Simulation summary

compound & space group & functional & remark & magnetic moment [μB per atom] \\
\hline
Mg3MoO6 & R-3, no. 148 & vdW-DF-cx & - & 0.00 \\
Gd16Bi15PO48 & R3, no. 146 & r2SCAN meta-GGA & the magnetic order is undecided & 0.00 \\
CaBi2O6 & P-31m, no. 162 & HSE06 hybrid DFT & - & 0.00 \\
Ho4Tl5 & P6_3/mcm, no. 193 & r2SCAN meta-GGA & 4f moments left out & 0.00 \\
CaPd5Te & P4/mmm, no. 123 & r2SCAN meta-GGA & - & 0.00 \\
Ag16PdSn7Se16S8 & P1, no. 1 & r2SCAN+rVV10 & - & 0.00 \\
Zr3B4 & Immm, no. 71 & r2SCAN meta-GGA & the magnetic order is undecided & 0.03 \\
Rb2CuTaSe4 & Fddd, no. 70 & r2SCAN+rVV10 & - & 0.00 \\